{"formula": "Mg2WB6", "sg": "P6/mmm", "xc": "r²SCAN", "⟨V_Bader⟩(Mg) [Å³]": 4.6, "⟨V_Bader⟩(W) [Å³]": 13.5, "⟨V_Bader⟩(B) [Å³]": 9.6}
{"formula": "La2Pt4SnSb3", "sg": "P-4m2", "case": "121Sb Mössbauer parameters", "xc": "r²SCAN", "average isomer shift relative to InSb [mm/s]": 1.52}
{"formula": "Ti2PtN", "sg": "R-3m", "xc": "r²SCAN", "wavelength of the reflectance dip [nm]": 540, "reflectance at the local minimum of the reflection spectrum [%]": 44}
{"formula": "Ca2Pd3Ga9", "sg": "C2/c", "xc": "r²SCAN", "minimum palladium–gallium bond distance d_min [Å]": 2.58, "minimum calcium–gallium bond distance d_min [Å]": 3.02}
{"formula": "Sr2Pd4GeSb3", "sg": "P-4m2", "xc": "r²SCAN", "Ge quadrupolar coupling constant CQ (absolute value) [MHz]": 49.0, "highest zero-field quadrupole resonance frequency of the Ge nuclei [MHz]": 8.17}
{"formula": "Ge7F16", "sg": "Cc", "xc": "r2SCAN+rVV10", "mean Bader charge on germanium atoms [e]": 1.74, "mean Bader charge on fluorine atoms [e]": -0.76}
{"formula": "Ca3Ag2Sn3", "sg": "Cmcm", "xc": "r²SCAN", "calcium 3d density of states at the Fermi energy per eV per calcium atom": 0.29, "silver 4d density of states at the Fermi energy per eV per silver atom": 0.069, "tin 5s density of states at the Fermi energy per eV per tin atom": 0.018, "tin 5p density of states at the Fermi energy per eV per tin atom": 0.57}
{"formula": "C14H17NO6S", "sg": "P-1", "xc": "r2SCAN+rVV10", "mean atomic volume [A^3/atom]": 9.3}